α-cristobalite SiO2(101) surface with 4.9 single silanols/nm², etch step (*O)2SiF2 + HBr(g) → (*O)SiBrF2 + *OH (HBr breaking the Si-O back bond; once the site has reacted with 1 HF), cell area 1.63 nm² by RPBE//r2SCAN+rVV10 (remark: r2SCAN+rVV10 missed its lab check on barriers) → activation energy from the adsorbed state 1.53 eV, relative TS energy (separated reactants = 0) 1.48 eV, energy barrier for the reverse reaction 0.73 eV
H-covered Si(001)-2×1, reaction BCl3(g) + H* → BCl2* + HCl(g) (exchange with a surface group; the two bonds swap partners) at a surface Si atom, 2.36 nm² cell by rev-vdW-DF2//r2SCAN+rVV10 (remark: not checked against measurements) → activation energy from the adsorbed state 1.38 eV, saddle-point energy relative to the separated reactants 1.12 eV, reverse barrier from the adsorbed products 0.75 eV, overall energy barrier including desorption (largest rise from any state to a later one) 1.38 eV
bare Ge(100) in the p(2×2) buckled-dimer reconstruction, reaction GeCl4 → GeCl3* + Cl*, surface cell area 1.28 nm² by HSE06-D3(BJ)//r2SCAN+rVV10 (remark: r2SCAN+rVV10 missed its lab check on barriers; a lower path may exist) → activation barrier from the adsorbed state 0.26 eV, E_TS − E(separated reactants) -0.40 eV
otherwise clean Si(001)-(2×1) with all first-layer atoms being Ge, reaction H* + H* → H2(g) (recombinative desorption) at neighbouring atoms of two dimers in one row (Ge-H and Ge-H), 2.36 nm² supercell by r2SCAN+rVV10 (remark: this method missed its lab check on barriers; a state with two lone dangling bonds may have a lower, spin-polarized form) → reaction barrier referenced to the starting point of the path 1.50 eV, reverse barrier from the adsorbed products 0.55 eV
amorphous HfO2 surface bearing 6.7 OH groups per nm², reaction O-H* + BuCCH → O-(BuCCH·H)* (BuCCH = 1-hexyne), surface cell area 1.19 nm² by optB88-vdW//r2SCAN+rVV10 (remark: r2SCAN+rVV10 missed its lab check on barriers; a lower path may exist; one patch of a glass that a learned potential made) → activation barrier from the adsorbed state 1.64 eV, E_TS − E(separated reactants) 0.56 eV
hydroxylated m-ZrO2(-111) with 4.5 bridging OH/nm², reaction C4H12NOSi* + H2 → C4H13NOSi + H* at a full inhibitor layer of bis(dimethylamino)dimethylsilane (bound by SiMe2(NMe2)2 + H* → SiC4H12N* + C2H7N; 2.3 per nm²), surface cell area 1.33 nm² by ωB97M-V//r2SCAN+rVV10 (remark: r2SCAN+rVV10 missed its lab check on layers' densities and losses; a higher saddle may lie on the way) → activation barrier from the adsorbed state 1.98 eV, E_TS − E(separated reactants) 1.79 eV
InF3(01-12) surface, ligand transfer F* + AlCl(CH3)2 → Cl* + AlF(CH3)2, which hands Cl to a top In atom (originally bonded to 6 F), 1.17 nm² supercell by RPBE//r2SCAN+rVV10 (remark: r2SCAN+rVV10 missed its lab check on barriers; a higher saddle may lie on the way; a lower path may exist; the barrier may be largely the molecule's release from another site; the saddle may be that of another motion) → activation energy from the adsorbed state 1.44 eV, transition-state energy vs. reactants at infinite separation 0.26 eV
fluorinated silicate glass (SiOF) containing 7 at.% F (Si36F8O68 cell), reaction Si-O + H2 → Si-H + H-O of one molecule with one Si-O bond, for the bond that gave the lowest TS in the search by PBE0-D3(BJ) on r2SCAN+rVV10 geometries (remark: barely checked against measurements; the glass is a bond-switching model; probably about 0.2 eV too low, to judge by coupled cluster on molecules) → activation barrier ΔE‡ referenced to the molecule's most stable precursor state at the bond 2.22 eV
otherwise clean 2×1-reconstructed Ge(001) with the first atom's dimer partner replaced by one Sn atom, reaction H* + H* → H2(g) (recombinative desorption) at neighbouring atoms of two dimers in one row (Ge-H and Ge-H), 2.56 nm² supercell by rev-vdW-DF2//r2SCAN+rVV10 (remark: r2SCAN+rVV10 missed its lab check on barriers) → activation energy E_a 1.29 eV, reverse barrier from the adsorbed products 0.69 eV
bare AlN(10-10), etch step F2(g) → F (on 1 Al) + F (on 1 N) (F2 breaking its F-F bond), 0.93 nm² cell by r2SCAN+rVV10 (remark: not checked against measurements; no saddle was found) → kinetic barrier from the starting point of the reaction pathway 0.00 eV
NiAl(110) with 6.5 chlorine atoms per square nanometre on the terrace, etch step *NiCl + *Cl → NiCl2(g) (the Ni is an adatom, and takes Cl from the terrace), 0.92 nm² supercell by rev-vdW-DF2//r2SCAN+rVV10 (remark: not checked against measurements) → energy barrier 0.18 eV
a-Si3N4 surface bearing 4.3 NH2 groups and 4.3 NH groups per nm², reaction NH2* + BuSH → SBu* + NH3 (BuSH = butanethiol), surface cell area 1.16 nm² by ωB97M-V//r2SCAN+rVV10 (remark: r2SCAN+rVV10 missed its lab check on barriers; its edge-sharing tetrahedra may be unusually reactive; one patch of a glass that a learned potential made; the slab has a lower form) → activation barrier from the adsorbed state 1.07 eV, E_TS − E(separated reactants) 0.30 eV
HfF4(100), ligand transfer F* + AlCl(CH3)2 → Cl* + AlF(CH3)2, which hands Cl to a top Hf atom (originally bonded to 6 F), 1.52 nm² cell by RPBE//r2SCAN+rVV10 (remark: r2SCAN+rVV10 missed its lab check on barriers; a higher saddle may lie on the way; a lower path may exist) → activation energy from the adsorbed state 0.16 eV, transition-state energy vs. reactants at infinite separation -0.14 eV, reverse barrier from the adsorbed products 0.17 eV, overall barrier including desorption (largest rise from any state to a later one) 0.46 eV
amorphous Si4O5N2, reaction Si-N + H2O → Si-OH + H-N of one molecule with one Si-N bond, at one 1.73 Å bond picked as typical, with the attacked Si bonded to 2 O and 2 N, and the leaving N to 3 Si at angles of 107° and 129° to the bond by r2SCAN on r2SCAN+rVV10 geometries (remark: barely checked against measurements; a learned potential made the glass; other bonds change too; probably about 0.2 eV too low, to judge by coupled cluster on molecules; includes the molecule's move from another atom, where it may react more easily; the attacked bond doesn't fully break) → activation barrier ΔE‡ referenced to the molecule's most stable precursor state at the bond 1.90 eV
sixfold-coordinated site on the α-AlF3 (01-12) surface, ligand transfer F* + Zn(CH3)2 → CH3* + ZnF(CH3), which hands CH3 to a top Al atom (originally bonded to 6 F), 1.92 nm² supercell by HSE06-D3(BJ)//r2SCAN+rVV10 (remark: r2SCAN+rVV10 missed its lab check on barriers; a higher saddle may lie on the way; a lower path may exist; the barrier may be largely the molecule's release from another site; the saddle may be that of another motion) → activation energy from the adsorbed state 2.13 eV, transition-state energy vs. reactants at infinite separation 1.06 eV, reverse barrier from the adsorbed products 0.54 eV, overall barrier including desorption (largest rise from any state to a later one) 2.13 eV
otherwise H-saturated 4H-SiC(11-20), reaction CH3* + H* → CH4(g) (recombinative desorption) at two bonded surface atoms (Si-CH3 and C-H), 1.07 nm² supercell by rev-vdW-DF2//r2SCAN+rVV10 (remark: r2SCAN+rVV10 missed its lab check on barriers) → activation energy E_a 3.35 eV, reverse barrier from the adsorbed products 0.95 eV
bare TiN(100), reaction BuCHCH2 → C6H11* + H* (by C-H scission, with the H going to the surface's N; BuCHCH2 = 1-hexene), 1.16 nm² cell by optB88-vdW//r2SCAN+rVV10 (remark: r2SCAN+rVV10 missed its lab check on barriers; crowded by its periodic images) → activation barrier from the adsorbed state 1.23 eV
Ru(0001) with 6.0 Cl/nm² on the terrace, etch step *RuOCl + *Cl → RuOCl2(g) (the Ru is an adatom, and takes Cl from the terrace), 1.01 nm² supercell by rev-vdW-DF2//r2SCAN+rVV10 (remark: not checked against measurements; a higher saddle may lie on the way; its electronic state is in doubt; the saddle may be that of another motion) → energy barrier 0.25 eV
Mo(110) clean surface, reaction aniline → NHPh* + H* (dissociative adsorption), 1.12 nm² supercell by RPBE//r2SCAN+rVV10 (remark: r2SCAN+rVV10 missed its lab check on barriers) → activation energy from the adsorbed state 0.86 eV, saddle-point energy relative to the separated reactants -0.42 eV, activation energy for the back reaction 0.87 eV
clean Pt(111) surface, etch step CH3F(g) → CH3 (on 1 Pt) + F (on 1 Pt) (CH3F breaking its C-F bond), 1.07 nm² supercell by RPBE//r2SCAN+rVV10 (remark: not checked against measurements; its electronic state is in doubt) → activation energy from the adsorbed state 2.05 eV, transition-state energy vs. reactants at infinite separation 2.23 eV, energy barrier for the back reaction 1.78 eV, overall barrier (largest rise from any state to a later one) 2.23 eV
amorphous TiO2 surface bearing 4.1 OH groups per nm², reaction O-H* + Ru(dmpd)2 → O-Ru(dmpd)* + Hdmpd (Ru(dmpd)2 = bis(2,4-dimethylpentadienyl)ruthenium), surface cell area 1.46 nm² by rev-vdW-DF2//r2SCAN+rVV10 (remark: r2SCAN+rVV10 missed its lab check on barriers; one patch of a glass that a learned potential made) → activation barrier from the adsorbed state 0.66 eV, E_TS − E(separated reactants) -0.45 eV
clean C54-TiSi2(001), reaction HfI4 → HfI3* + I*, surface cell area 1.57 nm² by rev-vdW-DF2//r2SCAN+rVV10 (remark: r2SCAN+rVV10 missed its lab check on barriers; other bonds change too; the saddle may be that of another motion; the slab has a lower form) → activation barrier from the adsorbed state 0.47 eV, E_TS − E(separated reactants) -4.15 eV
GaN(10-10) clean surface, reaction N2H4(g) → NH2* + NH2* (dissociative adsorption; NH2 goes to the Ga atom and NH2 to the N atom) at two top atoms that surface each other across a trough (bare Ga and bare N), 1.32 nm² supercell by rev-vdW-DF2//r2SCAN+rVV10 (remark: r2SCAN+rVV10 missed its lab check on barriers) → activation energy from the adsorbed state 2.33 eV, saddle-point energy relative to the separated reactants 0.32 eV, activation energy for the back reaction 1.88 eV
amorphous SiOₓ with x = 1.75 (modelled as Si40O70), reaction Si-O + NH3 → Si-NH2 + H-O of one molecule with one Si-O bond, at the bond with the lowest transition state found by rev-vdW-DF2 on r2SCAN+rVV10 geometries (remark: barely checked against measurements; the glass is a bond-switching model; probably about 0.2 eV too low, to judge by coupled cluster on molecules) → activation barrier ΔE‡ referenced to the molecule's most stable precursor state at the bond 1.02 eV
bare Cu(111), reaction HfCp2Cl2 → Hf(C5H5)Cl2* + C5H5* (HfCp2Cl2 = dichlorobis(cyclopentadienyl)hafnium), 0.88 nm² cell by r2SCAN+rVV10 (remark: this method missed its lab check on barriers; a higher saddle may lie on the way; crowded by its periodic images; the saddle covers only part of the step) → activation barrier from the adsorbed state 0.80 eV, E_TS − E(separated reactants) -0.19 eV
otherwise clean pseudomorphic Si0.75Ge0.25(001)-2×1 on Si (−1.0% in-plane strain), reaction Cl* + H* → HCl(g) (recombinative desorption) at the two atoms of one dimer (Si-Cl and Si-H), 2.36 nm² supercell by HSE06-D3(BJ)//r2SCAN+rVV10 (remark: r2SCAN+rVV10 missed its lab check on barriers; a lower path may exist; no saddle was found; one random arrangement of the alloy) → activation energy E_a 2.78 eV